Simulation summary

GaAgGeSe₄ in I-4
functional: r²SCAN+rVV10
bulk modulus: 42 GPa

TiMg₆O₈ in Fm-3m, temperature: 300
functional: Boltzmann equation in the hybrid HSE06
mean lattice thermal conductivity at 300 K by the Boltzmann equation in HSE06: 11.47 W/(m K)
lattice thermal conductivity in HSE06 at 300 K in the worst direction: 11.5 W/(m K)
ratio of the best direction's lattice thermal conductivity to the worst's at 300 K by the Boltzmann equation in HSE06: 1.00
mean width of the phonons, as a share of their frequency, at 300 K by the Boltzmann equation in HSE06: 1.62 %
share of the lattice thermal conductivity that is tunnelling between modes at 300 K by the Boltzmann equation in HSE06: 6.74 %

CdBiBa₂O₆ in R-3
functional: r2SCAN
root-mean-square Fermi velocity: 3.06 10⁵ m/s
plasma frequency along a: 2.42 eV
plasma frequency along b: 2.42 eV
plasma frequency along c: 2.65 eV

TlErSe2 in R-3m
functional: PBEsol, with HSE06's band energies
weighted electron mobility, the mobility times the density-of-states mass to the power 3/2: 78 cm²/(V s)
electron mobility along c: 22 cm²/(V s)

ZrI₂ in P6₃/mmc, start: HSE06
functional: G0W0@HSE06
least direct gap by G0W0 from HSE06: 1.54 eV
excess of the least direct gap over the band gap by G0W0 from HSE06: 0.74 eV
expt.: ZrI2 (α (β-MoTe2 type), P21/m): band gap = 0.1 eV (approximate, electrical)

GaSe in Pnnm
functional: r2SCAN
calculated Kane energy of the transition across the least direct gap: 1.64 eV

Al₂AsP in P-4m2
functional: r²SCANh
net magnetic moment: 0.00 μB per atom

Al₃Se₄ in P-3m1
functional: r²SCAN+rVV10
contrast of the reflectance between polarisations at 633 nm: 7 points

Mg₃AsP in P3m1, temperature: 900, bands: hse06, carriers: electrons, doping: 19
functional: AMSET without the carriers' screening of phonons (r²SCAN's bands fitted to HSE06's, with spin-orbit coupling)
Seebeck coefficient with 10¹⁹ electrons per cm³ at 900 K by AMSET: -456 μV/K
peak power factor with electrons at 900 K by AMSET: 35.1 μW/(cm K²)
peak power factor with electrons at 900 K by AMSET along the best axis: 41.1 μW/(cm K²)
ratio of the best axis's peak power factor with electrons at 900 K by AMSET to the worst axis's at that doping: 1.8
peak figure of merit with electrons at 900 K for an assumed lattice: 1.36

Ga₃ZnKP₄ in P3m1
functional: r2SCAN
density: 3.76 g/cm³
energy above competing phases: 36 meV/atom
cohesive energy: 3.22 eV/atom

MoMgN₂ in P6₃/mmc
functional: r2SCAN
net magnetic moment: 0.00 μB per atom

In2Al3Sb5 in C2221
functional: r2SCAN
electronic permittivity by r2SCAN: 11.57